## Pt3Ge2 (space group Cmcm)
TM results
mean density of states in a window of roughly ±0.4 eV centred on E_F: 0.389 states/eV per atom